Computed values

We ran r²SCAN on MnTaO₄ (manganese tantalum oxide) (I4₁md) and found that its mass density is 7.45 g cm⁻³, its decomposition energy (negative if stable) is 6 meV per atom and its cohesive energy of the solid is 6.43 eV atom⁻¹.
We ran r²SCAN on the Lu-Mg-Co compound Lu₂Mg₂Co₁₅ (P3̄m1) and found that its atomic volume is 13 Å³/atom.
When LiLaSiO₄ (I4̄) is calculated with HSE, the computed E_gap is 6.7 eV.
When RbAgPdF₆ (rubidium silver palladium fluoride) (F4̄3m) is calculated with r2SCAN+rVV10, the mass density is 4.61 g cm⁻³, the decomposition energy (negative if stable) is 17 meV per atom and the cohesive energy of the solid is 3.42 eV atom⁻¹.